DFT results

trigonal PbScInBr₆ (space group P312, #149); r²SCAN+rVV10 shifted to the HSE06 gap; onset of direct absorption at 1 per μm: 3.37 eV; calculated onset above band gap: 0.07 eV; onset of direct absorption at 10 per μm: 3.48 eV; direct absorption at 589 nm: 0.00 per μm; efficiency of an ideal solar cell 0.5 μm thick by direct absorption: 1.8 %
TlSrPS4 (space group Pnma); r²SCAN+rVV10 shifted to the HSE06 gap; onset of direct absorption at 1 per μm: 3.36 eV; calculated onset above band gap: 0.50 eV; onset of direct absorption at 10 per μm: 4.05 eV; direct absorption at 589 nm: 0.00 per μm; efficiency of an ideal solar cell 0.5 μm thick by direct absorption: 2.2 %
monoclinic KTbP₄O₁₂ (space group P2₁, #4); r²SCAN shifted to the HSE06 gap (remark: 4f levels left out); onset of direct absorption at 1 per μm: 8.23 eV; calculated onset above band gap: 0.81 eV; onset of direct absorption at 10 per μm: 8.78 eV; direct absorption at 589 nm: 0.00 per μm; efficiency of an ideal solar cell 0.5 μm thick by direct absorption: 0.0 %
monoclinic InSbBr₆ (space group C2, #5); r²SCAN+rVV10 shifted to the HSE06 gap; onset of direct absorption at 1 per μm: 3.35 eV; calculated onset above band gap: 0.40 eV; onset of direct absorption at 10 per μm: 3.39 eV; direct absorption at 589 nm: 0.00 per μm; efficiency of an ideal solar cell 0.5 μm thick by direct absorption: 1.4 %
Li3V(PO4)2 (space group P-1); r²SCAN+U shifted to the HSE06 gap; onset of direct absorption at 1 per μm: 3.76 eV; calculated onset above band gap: 0.32 eV; onset of direct absorption at 10 per μm: 5.31 eV; direct absorption at 589 nm: 0.00 per μm; efficiency of an ideal solar cell 0.5 μm thick by direct absorption: 0.3 %
monoclinic ScMoO₄F (space group C2/m, #12); r²SCAN shifted to the HSE06 gap; onset of direct absorption at 1 per μm: 5.29 eV; calculated onset above band gap: 0.03 eV; onset of direct absorption at 10 per μm: 5.58 eV; direct absorption at 589 nm: 0.00 per μm; efficiency of an ideal solar cell 0.5 μm thick by direct absorption: 0.0 %
TlH2AsO4 (space group I-42d); r²SCAN shifted to the HSE06 gap; onset of direct absorption at 1 per μm: 5.59 eV; calculated onset above band gap: 0.14 eV; onset of direct absorption at 10 per μm: 5.60 eV; direct absorption at 589 nm: 0.00 per μm; efficiency of an ideal solar cell 0.5 μm thick by direct absorption: 0.0 %
monoclinic NiMoO₄·H₂O (space group C2/c, #15); r²SCAN+U shifted to the HSE06 gap; onset of direct absorption at 1 per μm: 4.43 eV; calculated onset above band gap: 0.08 eV; onset of direct absorption at 10 per μm: 4.92 eV; direct absorption at 589 nm: 0.00 per μm; efficiency of an ideal solar cell 0.5 μm thick by direct absorption: 0.0 %
tetragonal Cs₂TlNi₂F₇ (space group I4/mmm, #139); r²SCAN+U shifted to the HSE06 gap; onset of direct absorption at 1 per μm: 5.02 eV; calculated onset above band gap: 0.00 eV; onset of direct absorption at 10 per μm: 6.34 eV; direct absorption at 589 nm: 0.00 per μm; efficiency of an ideal solar cell 0.5 μm thick by direct absorption: 0.0 %
trigonal Cs₂LiIrH₆ (space group P3̄m1, #164); r²SCAN shifted to the HSE06 gap + spin-orbit coupling; onset of direct absorption at 1 per μm: 4.63 eV; calculated onset above band gap: 0.48 eV; onset of direct absorption at 10 per μm: 5.71 eV; direct absorption at 589 nm: 0.00 per μm; efficiency of an ideal solar cell 0.5 μm thick by direct absorption: 0.0 %
trigonal LaSc(PO₄)₂ (space group P3̄m1, #164); r²SCAN shifted to the HSE06 gap; onset of direct absorption at 1 per μm: 6.21 eV; calculated onset above band gap: 0.35 eV; onset of direct absorption at 10 per μm: 6.39 eV; direct absorption at 589 nm: 0.00 per μm; efficiency of an ideal solar cell 0.5 μm thick by direct absorption: 0.0 %
rhombohedral KNa₂BiCl₆ (space group R3, #146); r²SCAN shifted to the HSE06 gap + spin-orbit coupling; onset of direct absorption at 1 per μm: 4.00 eV; calculated onset above band gap: 0.00 eV; onset of direct absorption at 10 per μm: 4.00 eV; direct absorption at 589 nm: 0.00 per μm; efficiency of an ideal solar cell 0.5 μm thick by direct absorption: 0.0 %
C13H9ClCu2N4 (space group P-1); r²SCAN+rVV10 shifted to the HSE06 gap; onset of direct absorption at 1 per μm: 2.82 eV; calculated onset above band gap: 0.06 eV; onset of direct absorption at 10 per μm: 3.34 eV; direct absorption at 589 nm: 0.00 per μm; efficiency of an ideal solar cell 0.5 μm thick by direct absorption: 6.6 %
LiInSnO4 (space group Imma); r²SCAN shifted to the HSE06 gap; onset of direct absorption at 1 per μm: 4.57 eV; calculated onset above band gap: 0.69 eV; onset of direct absorption at 10 per μm: 5.00 eV; direct absorption at 589 nm: 0.00 per μm; efficiency of an ideal solar cell 0.5 μm thick by direct absorption: 0.0 %
Rb2AuTaS4 (space group Fddd); r²SCAN+rVV10 shifted to the HSE06 gap; onset of direct absorption at 1 per μm: 2.93 eV; calculated onset above band gap: 0.20 eV; onset of direct absorption at 10 per μm: 3.40 eV; direct absorption at 589 nm: 0.00 per μm; efficiency of an ideal solar cell 0.5 μm thick by direct absorption: 4.9 %
C5H11N3S (space group P21/c); r²SCAN+rVV10 shifted to the HSE06 gap; onset of direct absorption at 1 per μm: 4.14 eV; calculated onset above band gap: 0.14 eV; onset of direct absorption at 10 per μm: 4.45 eV; direct absorption at 589 nm: 0.00 per μm; efficiency of an ideal solar cell 0.5 μm thick by direct absorption: 0.0 %
monoclinic BiVO₄ (space group C2/c, #15); r²SCAN shifted to the HSE06 gap; onset of direct absorption at 1 per μm: 4.52 eV; calculated onset above band gap: 0.01 eV; onset of direct absorption at 10 per μm: 4.65 eV; direct absorption at 589 nm: 0.00 per μm; efficiency of an ideal solar cell 0.5 μm thick by direct absorption: 0.0 %
triclinic C₁₅H₁₄N₂O (space group P1̄, #2); r²SCAN+rVV10 shifted to the HSE06 gap; onset of direct absorption at 1 per μm: 5.05 eV; calculated onset above band gap: 0.17 eV; onset of direct absorption at 10 per μm: 5.23 eV; direct absorption at 589 nm: 0.00 per μm; efficiency of an ideal solar cell 0.5 μm thick by direct absorption: 0.0 %
monoclinic MnGaPa₂O₈ (space group C2/m, #12); r²SCAN shifted to the HSE06 gap; onset of direct absorption at 1 per μm: 3.68 eV; calculated onset above band gap: 0.28 eV; onset of direct absorption at 10 per μm: 4.79 eV; direct absorption at 589 nm: 0.00 per μm; efficiency of an ideal solar cell 0.5 μm thick by direct absorption: 0.7 %
orthorhombic Na₃TaS₄ (space group Fdd2, #43); r²SCAN shifted to the HSE06 gap; onset of direct absorption at 1 per μm: 3.72 eV; calculated onset above band gap: 0.10 eV; onset of direct absorption at 10 per μm: 3.89 eV; direct absorption at 589 nm: 0.00 per μm; efficiency of an ideal solar cell 0.5 μm thick by direct absorption: 0.5 %
rhombohedral CaPdO₃ (space group R3̄, #148); r²SCAN shifted to the HSE06 gap; onset of direct absorption at 1 per μm: 3.07 eV; calculated onset above band gap: 0.03 eV; onset of direct absorption at 10 per μm: 3.23 eV; direct absorption at 589 nm: 0.00 per μm; efficiency of an ideal solar cell 0.5 μm thick by direct absorption: 3.8 %
trigonal Ca₂O(OH)₂ (space group P3̄m1, #164); r²SCAN+rVV10 shifted to the HSE06 gap; onset of direct absorption at 1 per μm: 5.67 eV; calculated onset above band gap: 0.02 eV; onset of direct absorption at 10 per μm: 6.74 eV; direct absorption at 589 nm: 0.00 per μm; efficiency of an ideal solar cell 0.5 μm thick by direct absorption: 0.0 %
triclinic C₁₃H₈BrI₂NO (space group P1̄, #2); r²SCAN+rVV10 shifted to the HSE06 gap; onset of direct absorption at 1 per μm: 2.85 eV; calculated onset above band gap: 0.10 eV; onset of direct absorption at 10 per μm: 2.99 eV; direct absorption at 589 nm: 0.00 per μm; efficiency of an ideal solar cell 0.5 μm thick by direct absorption: 6.3 %
trigonal Li₂SnCl₆ (space group P3̄1m, #162); r²SCAN+rVV10 shifted to the HSE06 gap; onset of direct absorption at 1 per μm: 4.39 eV; calculated onset above band gap: 0.07 eV; onset of direct absorption at 10 per μm: 4.92 eV; direct absorption at 589 nm: 0.00 per μm; efficiency of an ideal solar cell 0.5 μm thick by direct absorption: 0.0 %
NaLi2NpCl6 (space group R3); r²SCAN shifted to the HSE06 gap; onset of direct absorption at 1 per μm: 5.16 eV; calculated onset above band gap: 1.29 eV; onset of direct absorption at 10 per μm: 5.31 eV; direct absorption at 589 nm: 0.00 per μm; efficiency of an ideal solar cell 0.5 μm thick by direct absorption: 0.0 %
orthorhombic Fr₃RbF₄ (space group Cmmm, #65); r²SCAN shifted to the HSE06 gap; onset of direct absorption at 1 per μm: 6.82 eV; calculated onset above band gap: 0.54 eV; onset of direct absorption at 10 per μm: 7.88 eV; direct absorption at 589 nm: 0.00 per μm; efficiency of an ideal solar cell 0.5 μm thick by direct absorption: 0.0 %
monoclinic KLiInF₅ (space group C2/c, #15); r²SCAN shifted to the HSE06 gap; onset of direct absorption at 1 per μm: 7.73 eV; calculated onset above band gap: 0.29 eV; onset of direct absorption at 10 per μm: 8.15 eV; direct absorption at 589 nm: 0.00 per μm; efficiency of an ideal solar cell 0.5 μm thick by direct absorption: 0.0 %
BaLa2S4 (space group I-42d); r²SCAN+rVV10 shifted to the HSE06 gap; onset of direct absorption at 1 per μm: 3.27 eV; calculated onset above band gap: 0.26 eV; onset of direct absorption at 10 per μm: 3.56 eV; direct absorption at 589 nm: 0.00 per μm; efficiency of an ideal solar cell 0.5 μm thick by direct absorption: 2.5 %
Rb2Tl3InCl6 (space group C2/m); r²SCAN+rVV10 shifted to the HSE06 gap; onset of direct absorption at 1 per μm: 3.23 eV; calculated onset above band gap: 0.04 eV; onset of direct absorption at 10 per μm: 4.01 eV; direct absorption at 589 nm: 0.00 per μm; efficiency of an ideal solar cell 0.5 μm thick by direct absorption: 2.6 %
tetragonal Rb₂BaPa₂O₇ (space group I4/mmm, #139); r²SCAN shifted to the HSE06 gap + spin-orbit coupling; onset of direct absorption at 1 per μm: 5.04 eV; calculated onset above band gap: 0.51 eV; onset of direct absorption at 10 per μm: 5.87 eV; direct absorption at 589 nm: 0.00 per μm; efficiency of an ideal solar cell 0.5 μm thick by direct absorption: 0.0 %
rhombohedral Na₂Ti(OH)₆ (space group R3̄, #148); r²SCAN+rVV10 shifted to the HSE06 gap; onset of direct absorption at 1 per μm: 5.28 eV; calculated onset above band gap: 0.05 eV; onset of direct absorption at 10 per μm: 5.51 eV; direct absorption at 589 nm: 0.00 per μm; efficiency of an ideal solar cell 0.5 μm thick by direct absorption: 0.0 %
monoclinic Lu₂WO₆ (space group C2/c, #15); r²SCAN shifted to the HSE06 gap; onset of direct absorption at 1 per μm: 4.54 eV; calculated onset above band gap: 0.64 eV; onset of direct absorption at 10 per μm: 4.96 eV; direct absorption at 589 nm: 0.00 per μm; efficiency of an ideal solar cell 0.5 μm thick by direct absorption: 0.0 %